Calculated properties

Cleavage through a sheet of Cu on Ru sites in the (0001) plane of Ru in P63/mmc (7.9 Cu per nm² or 1 per 2 primitive cells of the plane, neutral cell, cut between atomic planes 2.13 Å apart) was studied in r²SCAN (remark: this method missed its lab check; r2SCAN probably overstates the clean faces' magnetism), where its E_seg per Cu atom (bulk → relaxed cleavage surface, negative values weaken cohesion) equals -0.77 eV and its change in relaxed work of separation ΔW_sep/W_sep,0 relative to the pure crystal equals -16.9 %.